Relaxed structures from a DFT study of F on O's site next to interstitial H in Al2O3 (R-3c)

They can include metastable forms and reference structures, such as a clean host or a free molecule. Learned potentials proposed many of the starting structures, and made any amorphous part.

A periodic cell (Al76FHO113, charge +2), relaxed in HSE06:
191
Lattice="4.7596 10.9917 -4.3321 7.1393 -9.6178 -4.3321 -11.8989 -1.374 -4.3321" pbc="T T T"
Al -0.008 0.002 -11.075
Al -0.006 -2.74 -10.588
Al -2.381 1.375 -10.598
Al 2.361 1.369 -10.589
O -0.738 -1.26 -9.75
O -0.742 1.26 -9.752
O 4.03 1.258 -9.761
O -3.109 2.86 -9.755
O -3.099 -5.4 -9.747
O -0.916 -4.115 -9.739
O -3.108 -2.867 -9.747
O 1.647 -2.867 -9.741
O 4.028 -1.263 -9.736
O -3.334 0.016 -9.742
O 1.446 0.001 -9.736
O 6.215 -0.004 -9.742
O 1.645 2.86 -9.739
O -0.928 4.123 -9.748
O -3.11 5.386 -9.745
Al 4.755 2.744 -9
Al -4.757 -5.502 -8.904
Al -2.372 -1.389 -8.905
Al 2.372 -1.372 -8.906
Al 7.143 -1.385 -8.91
Al -0.012 2.744 -8.915
Al -4.717 2.804 -8.93
Al -2.39 6.889 -8.913
Al 0.023 -5.423 -8.833
Al -4.765 -8.244 -8.419
Al -2.387 -4.123 -8.417
Al 2.403 -4.112 -8.416
Al -4.702 -0.039 -8.41
Al -0.014 -0.006 -8.433
Al 4.759 -0.017 -8.431
Al 9.527 -0.014 -8.427
Al -2.362 4.142 -8.429
Al 2.361 4.123 -8.428
Al -4.759 8.253 -8.419
O -3.848 -9.617 -7.58
O -6.425 -8.363 -7.585
O -1.679 -8.334 -7.565
O -4.037 -6.758 -7.579
O 0.725 -6.791 -7.609
O -6.217 -5.5 -7.579
O -1.449 -5.491 -7.574
O 3.296 -5.502 -7.583
O -4.033 -4.237 -7.577
O 0.749 -4.233 -7.567
O 5.477 -4.238 -7.581
O 7.869 -2.65 -7.579
O -6.407 -2.638 -7.586
O -1.643 -2.64 -7.579
O 3.113 -2.623 -7.58
O -3.825 -1.393 -7.579
O 0.926 -1.365 -7.578
O 5.687 -1.377 -7.579
O 10.446 -1.389 -7.585
O -6.369 -0.122 -7.61
O -1.666 -0.114 -7.588
O 3.121 -0.083 -7.553
O 7.881 -0.137 -7.59
O -4.057 1.5 -7.571
O 0.697 1.483 -7.591
O 5.506 1.487 -7.596
O 10.232 1.481 -7.578
O 3.292 2.728 -7.597
O 8.025 2.743 -7.551
O -6.276 2.765 -7.551
O -1.475 2.751 -7.583
O -4.047 4.019 -7.597
O 0.719 4.004 -7.58
O 5.477 4.022 -7.598
O -6.405 5.62 -7.578
O -1.654 5.614 -7.579
O 3.123 5.576 -7.553
O -3.837 6.877 -7.579
O 0.931 6.854 -7.58
O -6.417 8.133 -7.579
O -1.651 8.134 -7.58
O -4.054 9.721 -7.544
Al 2.376 -6.881 -6.753
Al 7.161 1.312 -6.769
Al 2.317 1.379 -6.768
Al 4.79 5.534 -6.769
Al -7.139 -6.867 -6.748
Al -2.396 -6.86 -6.733
Al -4.776 -2.751 -6.732
Al 4.763 -2.751 -6.735
Al 9.519 -2.757 -6.731
Al 0.006 -2.74 -6.734
Al -2.379 1.368 -6.736
Al -4.759 5.523 -6.733
Al -0.008 5.491 -6.74
Al -2.386 9.613 -6.747
Al 4.757 2.746 -6.458
Al -4.764 -5.493 -6.257
Al 4.752 -5.499 -6.252
Al -2.378 -1.387 -6.258
Al 2.387 -1.375 -6.258
Al 7.143 -1.4 -6.262
Al -9.545 2.724 -6.283
Al -4.719 2.79 -6.304
Al -0.028 2.751 -6.267
Al -2.38 6.872 -6.257
Al 2.374 6.86 -6.261
Al 7.153 6.891 -6.265
Al 2.387 -9.628 -6.231
Al -0.002 -5.495 -6.235
Al -7.162 -1.257 -6.211
H -7.266 2.641 -6.186
O 4.031 -9.738 -5.405
O 1.654 -8.134 -5.423
O 6.409 -8.137 -5.414
O -0.928 -6.867 -5.418
O 3.831 -6.881 -5.412
O -3.107 -5.607 -5.409
O 1.649 -5.615 -5.418
O 6.406 -5.614 -5.414
O -5.492 -4.005 -5.412
O -0.724 -4.012 -5.407
O 4.029 -4.011 -5.415
O 6.216 -2.755 -5.414
O -8.062 -2.725 -5.414
O -3.306 -2.75 -5.408
O 1.46 -2.742 -5.418
O -10.256 -1.488 -5.415
O -5.482 -1.459 -5.418
O -0.727 -1.486 -5.417
O 4.033 -1.484 -5.415
O -3.113 0.104 -5.415
O 1.673 0.128 -5.414
O 6.426 0.116 -5.435
O -10.438 1.372 -5.423
O -0.932 1.369 -5.418
O -3.118 2.634 -5.42
O 1.64 2.617 -5.442
O -7.846 2.713 -5.396
O -5.499 4.21 -5.425
O -0.735 4.232 -5.413
O -3.31 5.491 -5.417
O 1.454 5.488 -5.419
O 6.202 5.5 -5.423
O 4.033 6.728 -5.416
O -0.729 6.753 -5.415
O 1.658 8.343 -5.415
O 6.411 8.357 -5.414
O 3.837 9.61 -5.417
O -7.874 0.096 -5.281
F -5.548 1.388 -5.341
O 3.947 1.471 -5.298
O 6.266 2.692 -5.289
O 4.06 4.1 -5.308
Al 4.764 -8.252 -4.576
Al -2.376 -4.118 -4.574
Al 2.383 -4.117 -4.58
Al -9.529 -0.012 -4.569
Al -0.016 -0.008 -4.572
Al -2.383 4.118 -4.568
Al 2.305 4.114 -4.582
Al 4.768 8.26 -4.573
Al -4.693 -0.083 -4.496
Al 4.798 -0.069 -4.548
Al 2.39 -6.867 -4.103
Al -4.761 -2.779 -4.088
Al 4.764 -2.76 -4.082
Al 0.007 -2.738 -4.093
Al -7.209 1.313 -4.079
Al 2.314 1.336 -4.076
Al -2.373 1.371 -4.086
Al -0.022 5.5 -4.088
Al 4.745 5.569 -4.093
Al 4.747 2.719 -3.944
O 0.933 -4.108 -3.257
O 0.738 -1.254 -3.255
O -6.191 0.003 -3.25
O 3.07 2.848 -3.296
O 0.907 4.113 -3.256
O 3.103 -5.384 -3.248
O -1.641 -2.876 -3.245
O 3.113 -2.855 -3.248
O -4.023 -1.294 -3.231
O -1.463 -0.013 -3.25
O 3.311 0.025 -3.243
O -4.019 1.241 -3.246
O 0.7 1.261 -3.249
O -1.661 2.857 -3.249
O 3.108 5.367 -3.247
Al -2.369 -1.391 -2.4
Al 2.398 -1.363 -2.398
Al -0.023 2.743 -2.396
Al -0.001 -0.006 -1.923

A periodic cell (Al76FHO113, charge +3, net moment 1 μB), relaxed in HSE06:
191
Lattice="4.7596 10.9917 -4.3321 7.1393 -9.6178 -4.3321 -11.8989 -1.374 -4.3321" pbc="T T T"
Al -0.021 -0.002 -11.068
Al 0.002 -2.733 -10.596
Al -2.384 1.379 -10.595
Al 2.362 1.362 -10.557
O -3.118 -5.379 -9.76
O -0.916 -4.108 -9.752
O -3.105 -2.859 -9.759
O -0.735 -1.259 -9.752
O 6.213 0.001 -9.754
O 4.031 1.259 -9.763
O -3.111 2.862 -9.753
O 1.651 -2.867 -9.742
O 4.026 -1.258 -9.746
O -3.333 0.016 -9.745
O 1.45 -0.002 -9.737
O -0.741 1.259 -9.748
O 1.647 2.858 -9.735
O -0.925 4.123 -9.748
O -3.106 5.388 -9.748
Al 4.761 2.744 -8.995
Al -4.765 -5.496 -8.905
Al 0.063 -5.384 -8.87
Al -2.37 -1.384 -8.911
Al 2.373 -1.374 -8.906
Al 7.145 -1.382 -8.92
Al -0.016 2.745 -8.908
Al -4.723 2.813 -8.928
Al -2.383 6.879 -8.908
Al -4.788 -8.232 -8.418
Al -2.395 -4.112 -8.45
Al 2.419 -4.105 -8.416
Al -4.696 -0.038 -8.413
Al -0.014 -0.004 -8.426
Al 4.76 -0.017 -8.432
Al 9.528 -0.011 -8.434
Al -2.362 4.139 -8.426
Al 2.366 4.124 -8.422
Al -4.761 8.241 -8.423
O -3.864 -9.61 -7.565
O -6.431 -8.359 -7.584
O -1.677 -8.359 -7.563
O -4.037 -6.761 -7.582
O 0.749 -6.764 -7.584
O -6.213 -5.497 -7.582
O -1.456 -5.536 -7.634
O 3.303 -5.498 -7.583
O -4.023 -4.242 -7.584
O 0.75 -4.231 -7.575
O 5.484 -4.239 -7.581
O -6.397 -2.637 -7.587
O -1.643 -2.65 -7.588
O 3.117 -2.62 -7.582
O 7.871 -2.649 -7.589
O -3.823 -1.397 -7.583
O 0.928 -1.365 -7.58
O 5.689 -1.376 -7.586
O 10.449 -1.386 -7.596
O -6.374 -0.122 -7.61
O -1.666 -0.116 -7.586
O 3.124 -0.083 -7.556
O 7.88 -0.135 -7.599
O -4.059 1.492 -7.569
O 0.703 1.485 -7.584
O 5.505 1.487 -7.6
O 10.23 1.483 -7.58
O 3.294 2.73 -7.596
O 8.025 2.745 -7.555
O -6.231 2.782 -7.583
O -1.471 2.751 -7.581
O -4.036 4.026 -7.598
O 0.725 4.003 -7.576
O 5.474 4.024 -7.597
O -6.399 5.628 -7.581
O -1.651 5.615 -7.582
O 3.129 5.574 -7.555
O 0.936 6.849 -7.587
O -3.833 6.88 -7.583
O -6.414 8.14 -7.581
O -1.649 8.134 -7.585
O -4.045 9.738 -7.581
Al 7.163 1.315 -6.774
Al 2.324 1.377 -6.768
Al 4.799 5.548 -6.774
Al -7.141 -6.865 -6.744
Al -2.411 -6.879 -6.722
Al 2.403 -6.876 -6.74
Al -4.744 -2.765 -6.736
Al 0.005 -2.74 -6.742
Al 4.767 -2.749 -6.741
Al 9.519 -2.743 -6.75
Al -2.385 1.374 -6.738
Al -4.751 5.523 -6.738
Al -0.006 5.491 -6.744
Al -2.386 9.605 -6.745
Al 4.757 2.745 -6.459
Al -4.765 -5.497 -6.258
Al 4.758 -5.494 -6.257
Al -7.112 -1.384 -6.284
Al -2.376 -1.382 -6.262
Al 2.386 -1.377 -6.262
Al 7.145 -1.397 -6.272
Al -0.024 2.749 -6.261
Al -9.573 2.761 -6.28
Al -4.751 2.785 -6.319
Al -2.376 6.871 -6.258
Al 2.377 6.861 -6.266
Al 7.158 6.891 -6.267
Al 2.395 -9.628 -6.231
Al 0.028 -5.504 -6.235
H -8.18 0.648 -6.17
O 4.034 -9.737 -5.411
O 1.654 -8.136 -5.429
O 6.411 -8.135 -5.414
O -0.925 -6.871 -5.434
O 3.837 -6.88 -5.415
O -3.099 -5.61 -5.421
O 1.662 -5.613 -5.41
O 6.413 -5.613 -5.419
O -5.487 -4.003 -5.418
O -0.729 -4.028 -5.434
O 4.033 -4.008 -5.417
O -8.055 -2.727 -5.418
O -3.304 -2.748 -5.413
O 1.458 -2.744 -5.423
O 6.216 -2.748 -5.415
O -10.259 -1.485 -5.413
O -5.489 -1.459 -5.424
O -0.727 -1.491 -5.422
O 4.034 -1.482 -5.418
O -7.92 0.124 -5.378
O -3.122 0.104 -5.418
O 1.674 0.127 -5.416
O 6.428 0.117 -5.441
O -10.43 1.368 -5.417
O -0.934 1.369 -5.418
O -3.135 2.63 -5.422
O 1.655 2.619 -5.417
O -5.491 4.215 -5.432
O -0.731 4.231 -5.412
O -3.305 5.493 -5.417
O 1.457 5.492 -5.419
O 6.201 5.506 -5.437
O 4.032 6.719 -5.413
O -0.727 6.754 -5.42
O 1.658 8.345 -5.426
O 6.414 8.361 -5.419
O 3.837 9.608 -5.424
F -5.613 1.399 -5.33
O 3.941 1.469 -5.299
O 6.269 2.687 -5.297
O 4.056 4.076 -5.276
O -7.971 2.737 -5.219
Al 4.762 -8.253 -4.575
Al -2.373 -4.12 -4.581
Al 2.388 -4.113 -4.58
Al 4.801 -0.059 -4.582
Al -0.02 -0.008 -4.577
Al -2.384 4.111 -4.576
Al 2.306 4.13 -4.585
Al 4.766 8.258 -4.579
Al -4.7 -0.08 -4.506
Al -9.616 -0.028 -4.501
Al 2.393 -6.863 -4.096
Al -4.758 -2.783 -4.086
Al 4.762 -2.764 -4.091
Al 0.009 -2.736 -4.101
Al 2.318 1.325 -4.089
Al -2.379 1.37 -4.092
Al -0.024 5.502 -4.093
Al 4.759 5.566 -4.076
Al -7.181 1.38 -3.997
Al 4.782 2.752 -3.951
O 0.934 -4.1 -3.265
O -1.639 -2.879 -3.256
O 3.116 -2.85 -3.25
O 0.736 -1.252 -3.259
O -6.228 0.001 -3.287
O -1.465 -0.012 -3.255
O -4.033 1.238 -3.251
O -1.661 2.854 -3.253
O 0.923 4.103 -3.258
O 3.106 -5.378 -3.248
O -4.034 -1.289 -3.236
O 3.318 0.016 -3.24
O 0.708 1.259 -3.249
O 3.126 2.798 -3.204
O 3.113 5.353 -3.234
Al -2.37 -1.393 -2.409
Al 2.384 -1.37 -2.404
Al -0.026 2.734 -2.401
Al -0.009 -0.008 -1.929

A periodic cell (Al76FHO113, charge +1, net moment 1 μB), relaxed in HSE06:
191
Lattice="4.7596 10.9917 -4.3321 7.1393 -9.6178 -4.3321 -11.8989 -1.374 -4.3321" pbc="T T T"
Al -0.019 -0.007 -11.066
Al -0.003 -2.747 -10.588
Al -2.384 1.377 -10.595
Al 2.36 1.377 -10.56
O -3.106 -2.863 -9.751
O -0.734 -1.262 -9.75
O 6.211 0.005 -9.76
O 4.029 1.258 -9.763
O -3.109 2.864 -9.756
O -3.105 5.389 -9.75
O -3.099 -5.387 -9.742
O -0.92 -4.118 -9.748
O 1.649 -2.861 -9.748
O 4.025 -1.255 -9.749
O -3.328 0.01 -9.747
O 1.448 0.001 -9.738
O -0.743 1.259 -9.746
O 1.64 2.863 -9.731
O -0.927 4.123 -9.747
Al 4.756 2.751 -9.002
Al -4.749 -5.497 -8.909
Al -0.002 -5.488 -8.901
Al -2.37 -1.391 -8.908
Al 2.373 -1.377 -8.91
Al 7.141 -1.381 -8.918
Al -0.015 2.746 -8.906
Al -4.724 2.814 -8.93
Al -2.384 6.878 -8.908
Al -4.782 -8.231 -8.419
Al -2.374 -4.127 -8.416
Al 2.383 -4.122 -8.422
Al -4.694 -0.035 -8.414
Al -0.014 -0.003 -8.425
Al 4.757 -0.014 -8.439
Al 9.525 -0.013 -8.429
Al -2.361 4.141 -8.425
Al 2.362 4.128 -8.425
Al -4.764 8.238 -8.423
O -3.872 -9.616 -7.564
O -6.428 -8.359 -7.583
O -4.037 -6.758 -7.577
O 0.743 -6.764 -7.576
O -6.213 -5.499 -7.581
O 3.303 -5.498 -7.584
O -4.028 -4.24 -7.579
O 0.735 -4.234 -7.584
O 5.484 -4.237 -7.581
O -6.398 -2.642 -7.59
O -1.644 -2.635 -7.582
O 3.11 -2.627 -7.587
O 7.871 -2.647 -7.582
O -3.824 -1.395 -7.581
O 0.926 -1.366 -7.582
O 5.686 -1.376 -7.59
O 10.446 -1.388 -7.589
O -6.375 -0.126 -7.616
O -1.665 -0.112 -7.585
O 3.12 -0.088 -7.561
O 7.877 -0.133 -7.598
O -4.047 1.493 -7.577
O 0.702 1.485 -7.584
O 5.503 1.487 -7.605
O 10.23 1.482 -7.579
O 3.292 2.731 -7.599
O 8.029 2.746 -7.558
O -6.197 2.789 -7.621
O -1.469 2.753 -7.58
O -4.026 4.03 -7.598
O 0.722 4.005 -7.572
O 5.475 4.024 -7.598
O -6.398 5.629 -7.582
O -1.649 5.619 -7.582
O 3.125 5.581 -7.552
O -3.834 6.879 -7.583
O 0.931 6.857 -7.579
O -6.417 8.137 -7.581
O -1.653 8.139 -7.587
O -4.052 9.73 -7.581
O -1.693 -8.37 -7.549
O -1.459 -5.473 -7.543
Al 7.157 1.321 -6.771
Al 2.327 1.378 -6.767
Al 4.797 5.547 -6.774
Al -2.387 9.626 -6.761
Al -7.14 -6.865 -6.745
Al -2.393 -6.855 -6.735
Al 2.385 -6.869 -6.745
Al -4.745 -2.764 -6.736
Al 4.762 -2.752 -6.748
Al 9.52 -2.76 -6.732
Al 0.006 -2.747 -6.747
Al -2.386 1.376 -6.735
Al -4.751 5.518 -6.732
Al -0.006 5.493 -6.736
Al 4.754 2.745 -6.457
Al -4.763 -5.497 -6.256
Al 0 -5.485 -6.259
Al 4.761 -5.499 -6.258
Al -7.115 -1.39 -6.286
Al -2.374 -1.378 -6.258
Al 2.384 -1.378 -6.267
Al 7.15 -1.4 -6.269
Al -4.761 2.787 -6.316
Al -0.021 2.753 -6.257
Al -2.378 6.876 -6.256
Al 2.376 6.861 -6.259
Al 7.157 6.891 -6.271
Al 2.387 -9.618 -6.239
H -8.161 0.644 -6.158
Al -9.436 2.744 -6.201
O 4.03 -9.736 -5.411
O 1.654 -8.133 -5.426
O 6.41 -8.132 -5.412
O -0.93 -6.866 -5.423
O 3.834 -6.877 -5.414
O -3.113 -5.607 -5.401
O 1.651 -5.609 -5.414
O 6.414 -5.61 -5.414
O -5.489 -4.004 -5.415
O -0.722 -4.005 -5.406
O 4.032 -4.011 -5.419
O 6.218 -2.753 -5.417
O -8.059 -2.735 -5.421
O -3.304 -2.747 -5.41
O 1.461 -2.741 -5.425
O -10.266 -1.491 -5.413
O -5.489 -1.468 -5.427
O -0.726 -1.484 -5.42
O 4.035 -1.489 -5.425
O -7.933 0.08 -5.385
O -3.117 0.104 -5.412
O 1.669 0.123 -5.418
O 6.43 0.11 -5.442
O -10.428 1.362 -5.413
F -5.561 1.376 -5.358
O -0.934 1.373 -5.416
O -3.13 2.634 -5.423
O 1.65 2.619 -5.42
O -5.489 4.222 -5.43
O -0.733 4.234 -5.411
O -3.305 5.499 -5.418
O 1.456 5.492 -5.413
O 6.206 5.513 -5.446
O 4.034 6.726 -5.414
O -0.728 6.756 -5.418
O 1.655 8.347 -5.421
O 6.412 8.36 -5.419
O 3.834 9.611 -5.419
O 3.937 1.456 -5.316
O -7.884 2.656 -5.287
O 6.28 2.677 -5.312
O 4.058 4.079 -5.28
Al 4.761 -8.251 -4.577
Al -2.373 -4.119 -4.576
Al 2.382 -4.116 -4.588
Al 4.798 -0.061 -4.589
Al -0.021 -0.005 -4.576
Al -2.388 4.119 -4.575
Al 2.306 4.126 -4.552
Al 4.763 8.258 -4.575
Al -4.714 -0.068 -4.511
Al -9.618 -0.031 -4.5
Al 2.39 -6.861 -4.1
Al -4.761 -2.778 -4.087
Al 4.764 -2.77 -4.095
Al 0.002 -2.737 -4.103
Al 2.319 1.325 -4.093
Al -7.228 1.434 -4.075
Al -2.38 1.377 -4.087
Al -0.013 5.495 -4.081
Al 4.76 5.566 -4.076
Al 4.783 2.759 -3.935
O 3.107 -5.378 -3.253
O 0.936 -4.097 -3.264
O 3.116 -2.852 -3.253
O 0.731 -1.253 -3.258
O -6.241 0.025 -3.306
O -1.467 -0.009 -3.251
O 3.316 0.004 -3.25
O -1.645 -2.872 -3.248
O -4.04 -1.283 -3.237
O -4.03 1.244 -3.245
O 0.708 1.257 -3.248
O 3.115 2.787 -3.234
O -1.653 2.859 -3.248
O 0.933 4.114 -3.248
O 3.121 5.358 -3.239
Al -2.376 -1.388 -2.405
Al 2.38 -1.371 -2.407
Al 0.004 2.756 -2.399
Al -0.012 -0.002 -1.928

A periodic cell (Al76FHO113, charge +2), relaxed in HSE06:
191
Lattice="4.7596 10.9917 -4.3321 7.1393 -9.6178 -4.3321 -11.8989 -1.374 -4.3321" pbc="T T T"
Al 0.003 0.01 -11.072
Al 0.01 -2.743 -10.591
Al -2.392 1.374 -10.578
Al 2.387 1.385 -10.488
O -3.093 -5.389 -9.759
O -0.919 -4.114 -9.758
O -3.104 -2.858 -9.754
O 1.656 -2.85 -9.755
O -0.719 -1.254 -9.763
O -0.723 1.27 -9.762
O -0.924 4.124 -9.756
O 4.037 -1.261 -9.746
O -3.302 -0.001 -9.75
O 1.458 0.005 -9.745
O 6.223 0.004 -9.746
O 4.04 1.264 -9.732
O -3.113 2.863 -9.739
O 1.649 2.87 -9.736
O -3.113 5.388 -9.748
Al -4.739 -5.493 -8.914
Al 0.004 -5.48 -8.901
Al -2.376 -1.37 -8.912
Al 2.386 -1.376 -8.9
Al 7.148 -1.367 -8.907
Al -4.762 2.741 -8.9
Al -0.009 2.756 -8.901
Al 4.768 2.759 -8.897
Al -2.36 6.857 -8.902
Al -2.372 -4.115 -8.425
Al 2.38 -4.117 -8.417
Al -4.762 -0.003 -8.423
Al -0.003 0.001 -8.422
Al 4.768 0.001 -8.411
Al 9.519 0.017 -8.428
Al -2.385 4.119 -8.415
Al 2.38 4.13 -8.413
Al -4.702 8.176 -8.377
Al -4.853 -8.235 -8.35
O -3.82 -9.58 -7.6
O -6.45 -8.35 -7.568
O -4.013 -6.783 -7.607
O 0.734 -6.744 -7.582
O -6.204 -5.513 -7.594
O -1.454 -5.49 -7.584
O 3.299 -5.488 -7.58
O -4.03 -4.242 -7.591
O 0.729 -4.225 -7.582
O 5.498 -4.241 -7.574
O -6.436 -2.634 -7.577
O -1.65 -2.629 -7.588
O 3.111 -2.632 -7.578
O 7.876 -2.629 -7.585
O -3.843 -1.377 -7.585
O 0.925 -1.369 -7.581
O 5.687 -1.373 -7.577
O 10.461 -1.345 -7.59
O -6.436 -0.123 -7.575
O -1.654 -0.11 -7.589
O 3.11 -0.11 -7.58
O 7.873 -0.107 -7.585
O -4.042 1.482 -7.58
O 0.726 1.489 -7.586
O 5.487 1.489 -7.573
O 10.259 1.506 -7.598
O -1.459 2.749 -7.584
O 8.058 2.745 -7.583
O -6.224 2.754 -7.58
O 3.303 2.751 -7.578
O -4.034 4.007 -7.579
O 0.727 4.013 -7.579
O 5.488 4.014 -7.579
O -6.398 5.634 -7.593
O -1.645 5.604 -7.582
O 3.106 5.616 -7.582
O -3.817 6.841 -7.571
O 0.924 6.874 -7.584
O -1.655 8.129 -7.588
O -6.379 8.179 -7.63
O -4.032 9.707 -7.558
O -1.622 -8.344 -7.55
Al -2.387 1.374 -6.754
Al 2.377 1.376 -6.759
Al -7.153 -6.859 -6.723
Al 2.381 -6.864 -6.739
Al -2.372 -6.849 -6.722
Al -4.76 -2.75 -6.745
Al 0 -2.743 -6.744
Al 4.763 -2.746 -6.748
Al 9.525 -2.701 -6.748
Al -7.135 1.378 -6.741
Al 7.139 1.375 -6.739
Al -4.758 5.482 -6.726
Al 0.004 5.5 -6.743
Al 4.755 5.5 -6.748
Al -2.357 9.611 -6.719
Al 2.379 -9.609 -6.259
Al -4.763 -5.494 -6.261
Al 0.003 -5.488 -6.254
Al 4.744 -5.484 -6.262
Al -2.386 -1.376 -6.265
Al 2.38 -1.372 -6.259
Al 7.142 -1.37 -6.262
Al -4.764 2.749 -6.26
Al 4.764 2.749 -6.256
Al -0.008 2.755 -6.266
Al -9.443 2.853 -6.341
Al 7.137 6.833 -6.257
Al 2.383 6.878 -6.263
Al -7.131 -1.378 -6.246
Al -2.37 6.865 -6.247
O -10.239 -1.278 -5.484
O 4.04 -9.72 -5.427
O 1.654 -8.126 -5.415
O 6.448 -8.084 -5.417
O -0.923 -6.863 -5.411
O 3.845 -6.864 -5.417
O -3.113 -5.606 -5.423
O 1.653 -5.607 -5.415
O 6.461 -5.638 -5.427
O -5.493 -4.008 -5.427
O -0.728 -4.004 -5.415
O 4.041 -4.011 -5.42
O 6.224 -2.751 -5.418
O -8.096 -2.743 -5.412
O -3.307 -2.748 -5.422
O 1.461 -2.74 -5.406
O -5.495 -1.488 -5.415
O -0.73 -1.483 -5.418
O 4.026 -1.479 -5.401
O -7.894 0.108 -5.392
O -3.114 0.111 -5.421
O 1.648 0.123 -5.414
O 6.414 0.111 -5.413
F -10.305 1.399 -5.391
O -5.694 1.369 -5.418
O -0.926 1.38 -5.419
O 3.832 1.372 -5.401
O -7.87 2.644 -5.418
O -3.116 2.636 -5.425
O 1.65 2.645 -5.421
O 6.407 2.632 -5.408
O -5.49 4.239 -5.416
O -0.725 4.234 -5.405
O 4.033 4.24 -5.42
O -3.302 5.499 -5.41
O 1.458 5.502 -5.415
O 6.215 5.496 -5.41
O -0.723 6.761 -5.413
O 4.04 6.772 -5.423
O 1.662 8.367 -5.418
O 6.422 8.398 -5.433
O 3.851 9.647 -5.426
Al 4.739 -8.242 -4.572
Al -2.382 -4.118 -4.579
Al 2.382 -4.132 -4.585
Al -4.763 -0.008 -4.575
Al -0.008 0.002 -4.61
Al 4.775 0 -4.584
Al -2.39 4.127 -4.586
Al 2.386 4.134 -4.614
Al 4.758 8.262 -4.584
Al -9.419 0.013 -4.371
Al 2.376 -6.872 -4.088
Al 4.787 -2.762 -4.112
Al -4.757 -2.748 -4.094
Al -0.006 -2.748 -4.098
Al -7.101 1.397 -4.084
Al -2.41 1.371 -4.122
Al 2.373 1.403 -4.139
Al 0.002 5.508 -4.095
Al 4.776 5.514 -4.104
O -1.65 -2.85 -3.253
O 3.139 -2.909 -3.272
O -4.036 -1.259 -3.254
O -1.465 0.013 -3.261
O -4.041 1.264 -3.256
O -1.694 2.861 -3.271
O 3.116 5.42 -3.274
O 3.104 -5.393 -3.245
O 0.93 -4.111 -3.242
O 0.736 -1.242 -3.237
O -6.222 0 -3.247
O 3.224 0.012 -3.185
O 0.728 1.307 -3.238
O 3.102 2.874 -3.239
O 0.935 4.117 -3.224
Al 2.401 -1.511 -2.483
Al -0.094 2.778 -2.494
Al -2.396 -1.38 -2.416
Al -0.084 0.028 -1.979
H 2.197 0.429 -1.919
